Calculated properties

PBE predicts that a neutral B interstitial in CW₂ (space group P-31m) (27-site supercell) has a DOS within ~0.4 eV of E_F of 0.516 states/eV per atom. PBEsol predicts that an Ag substitutional on Au (site 1 of 3) in Au₅CuSn₆ (space group C2/m) (1 out of 15) has a DOS within ~0.4 eV of E_F of 0.398 states/eV per atom. PBE predicts that a P substitutional on As in As₂Ni₂Sr (space group I4/mmm) (+3% biaxial strain in the (001) plane (indexed on the ordered cell), 25% P doping) has a DOS within ~0.4 eV of E_F of 0.544 states/eV per atom. PBEsol predicts that O substituting for N (next to 6 Nb) in Nb2WCN2 (space group P3m1) (1 in 8) has a DOS within ~0.4 eV of E_F of 0.128 states/eV per atom. LDA gives the neutral B self-interstitial in Al₅BN₄P₂ (space group P3m1) (36-site supercell) a DOS within ~0.4 eV of E_F of 0.103 states/eV per atom. MS2 gives an Al substitutional on Cu in Cr₂CuSe₄ (space group I4₁/amd) (1 out of 4) a DOS within ~0.4 eV of E_F of 0.214 states/eV per atom, a spin polarization around the Fermi energy of 54.65 %, a net spin magnetisation per cell of 22.41 μ_B and a maximum local spin moment of 2.916 μ_B. PBE gives a neutral vacant Hf site (site 2 of 2) in Al₃CuHf₂ (space group Cm) (36-site supercell) a DOS within ~0.4 eV of E_F of 0.399 states/eV per atom. r²SCAN gives CHfNZr (space group P4/mmm) a DOS within ~0.4 eV of E_F of 0.213 states/eV per atom. r²SCAN gives SeSnTeZn (space group R3m) a DOS within ~0.4 eV of E_F of 0.173 states/eV per atom. LDA gives Hf5N5O2 (space group C2/m) a DOS within ~0.4 eV of E_F of 0.110 states/eV per atom. r²SCAN gives a B substitutional on C in AsCNb₂ MAX phase (12.5% B-doped) a DOS within ~0.4 eV of E_F of 0.320 states/eV per atom. PBEsol predicts that a Ge substitutional on C in As₂CSc₂Sr₂ (space group P-6m2) (1 out of 4) has a DOS within ~0.4 eV of E_F of 0.444 states/eV per atom.